Simulation summary

- gas-phase dissociative ionization e⁻ + TiF2(NMe2) → TiF2⁺ + NMe2 + 2 e⁻: r2SCAN-D4//ωB97X-D3(BJ) (remark: not checked against measurements) thermodynamic threshold energy at 0 K 11.53 eV
- aqueous cleavage of the Si-Si bond of SiH(OH)-SiH2 in the ring SiH(OH)(SiH2)4 (a cluster model of amorphous silicon) by water, microsolvated by 3 additional waters, in pure water, direct adduct-free channel: ωB97M-V/C-PCM//B3LYP-D4 (remark: this method missed its lab check) relative Gibbs energy of the pre-reactive complex (25 °C, separated reactants as zero) 17.4 kJ/mol, ΔG(TS1) vs. separated reactants (Si-O forms, Si-Si breaks, H transfer, 25 °C) 94.9 kJ/mol, Gibbs free energy of the intermediate (bond cleaved, new group on the central atom) relative to the separated reactants at 25 °C 72.8 kJ/mol, free energy of the second transition state (2 hydrogen transfers) with respect to the isolated reactants at 25 °C 74.7 kJ/mol, free energy of the product complex with respect to the isolated reactants at 25 °C -84.5 kJ/mol
- diamond cubic Si in Fd-3m, no. 227, interstitial aluminum atom (Al_i), in the lowest-energy configuration along its migration path: PBEsol (remark: a rival form or path lies close; the same calculation in r2SCAN missed its lab check) relaxation volume (charge state +1, electron reservoir at the VBM) 11.6 Å^3, ΔV_rel (q = +1, EF = EC) 8.6 Å^3
- cubic InP in F-43m, no. 216, pure shear stress on the (001) plane in the [110] direction: RPBE true shear stress τ at γ = 1.4% 0.56 GPa, true shear stress τ at γ = 3.5% 1.40 GPa, true shear stress τ at γ = 7% 2.75 GPa, true shear stress τ at γ = 10.5% 4.04 GPa, true shear stress τ at γ = 14% 5.23 GPa, true shear stress τ at γ = 17.5% 6.26 GPa
- gas-phase ion-pair formation e⁻ + InEt2(hmds) → InEt2⁺ + hmds⁻ + e⁻, hmds: bis(trimethylsilyl)amido: r2SCAN-D4//ωB97X-D3(BJ) (remark: not checked against measurements) thermodynamic threshold energy at 0 K 6.65 eV
- (Ca, Hf)-codoped w-AlN with Ca on 8.33% and Hf on 8.33% of cation sites, (0001) film, +1% epitaxial strain, one Al40Ca4Hf4N48 SQS supercell, single-domain state: r2SCAN+rVV10 e33^clamped-ion -0.41 C m⁻², internal-relaxation part of the piezoelectric stress coefficient e33 2.38 C m⁻², clamped-ion elastic stiffness constant c33 405 GPa
- atomic phosphorus adsorbed as a layer on Al-terminated θ-CuAl2(001), A = 1.46 nm²: rev-vdW-DF2 (remark: the surface itself rearranges) electron work function at a surface coverage of 8.2 nm⁻² 5.33 eV, Δq_Bader per adsorbate (mean, negative for electron gain) at 8.2 nm⁻² -1.48 e
- amorphous Ga-Zn oxide (Ga:Zn = 1:5), O atom (bonded to 2 Ga and 2 Zn at 1.84 to 2.13 Å), defect-free, quenched sample 1: r2SCAN (remark: such values missed their lab check; a learned potential made the glass) ¹⁷O quadrupole coupling constant (C_Q) 0.70 MHz, EFG asymmetry parameter η 0.86
- the gas-phase dissociation ZrCl(OMe)⁻ → Zr(OMe) + Cl⁻: ωB97M-V//ωB97X-D3(BJ) (remark: not checked against measurements) dissociation energy at 0 K 2.62 eV
- free-standing (010) slab of monoclinic (P21/c) Hf0.5Zr0.5O2 with 6 cation layers, clean (2×1) slab, Hf planes alternating with Zr planes: r2SCAN+rVV10 (remark: not checked against measurements; the k-mesh can miss a band edge) ionisation potential averaged over the two faces 8.25 eV, E_vac − E_CBM averaged over both faces 4.14 eV, calculated band gap (counting any surface states) 4.1 eV
- the gas-phase dissociative electron attachment e⁻ + RuCpH → RuH⁻ + Cp: r2SCAN-D4//ωB97X-D3(BJ) (remark: not checked against measurements) thermodynamic threshold energy at 0 K 2.95 eV
- otherwise H-covered Si(001)-(2×1) with SB steps (rebonded), reaction AsH3(g) → AsH2* + H* (dissociative adsorption) at two neighbouring rebonded atoms at a step's foot (bare Ge and bare Ge), surface supercell of 4.73 nm²: r2SCAN+rVV10 (remark: not checked against measurements) binding energy before reaction (negative if bound) -0.72 eV, ΔE_rxn from the separated reactants to the product -2.18 eV